orthorhombic BaLi<sub>2</sub>Si in Pmmn, orthorhombic by r2SCAN => minimum Li–Li interatomic distance 2.67 Å, nearest-neighbour Li–Si distance 2.68 Å, nearest-neighbour Li–Ba distance 3.39 Å
cubic Sc<sub>2</sub>MnSe<sub>4</sub> in Fd-3m, cubic by r2SCAN => avg. Bader vol. (Mn) 15.6 Å³, avg. Bader vol. (Sc) 10.8 Å³, avg. Bader vol. (Se) 33.7 Å³